Formula & Space group & System & Theory & Remark & Result \\
\hline
SnGa4O7 & Pc & - & DFT-r2SCAN & - & E_f -1.82 eV atom⁻¹ \\
AuCu₂Al & P2₁/m & - & TM & - & D(E) averaged from about 0.2 eV below to about 0.2 eV above E_F 0.275 states/eV per atom \\
TaVW₂C₃ & R3m & - & DFT-PBEsol & - & E_f -0.26 eV atom⁻¹ \\
ScGaAl₂P₄ & C2/m & - & DFT-PBEsol & - & D(E) averaged from about 0.2 eV below to about 0.2 eV above E_F 0.279 states/eV per atom \\
WIr₂Co & Amm2 & - & MACE-MPA-0 (machine-learned potential) & without LO-TO splitting & highest-frequency Γ mode without LO–TO splitting 216 cm^-1 \\
CaAg₂GeS₄ & I4̄2m & - & DFT-HSE06 & - & unit cell dimension a 6.994 Å; cell parameter along the c axis 7.171 Å; ρ 4.324 g/cm^3; nearest-neighbor distance averaged over all atoms 2.399 Å; shortest S–neighbor distance in the first coordination shell 2.211 Å; maximum first-shell S–neighbour separation r_max 2.211 Å \\
InSb & Pmna & +3% uniaxial strain along [001], other dimensions held & DFT-r2SCAN & - & D(E) averaged from about 0.4 eV below to about 0.4 eV above E_F 0.529 states/eV per atom; uniaxial tensile stress (negative in compression) 2.610 GPa \\
Ba₂AlNbO₆ & Fm3̄m & - & DFT-r2SCAN & - & mean atomic volume 12.7 A^3/atom \\
ScPbIO₆ & P312 & - & DFT-r2SCAN & - & C13 57.14 GPa; C33 99.74 GPa; C44 38.40 GPa; Poisson's ratio (Voigt–Reuss–Hill average) 0.321; speed of sound (longitudinal, polycrystalline) 4.970 km s⁻¹; transverse wave speed c_T in a polycrystalline solid 2.552 km s⁻¹ \\
Mg₃CuO₄ & Cmmm & - & DFT-r2SCAN & - & D(E) averaged from about 0.2 eV below to about 0.2 eV above E_F 0.037 states/eV per atom; spin polarisation in the vicinity of the Fermi level -100 %; maximum site-projected spin moment 0.686 μ_B \\
MnFe₂Pt₂Co₅ & P4mm & - & optB88-vdW & - & theoretical E_g 0.00 eV \\
InScBi & P4/nmm & - & vdW-DF2 & - & mean atomic volume 30.5 A^3/atom \\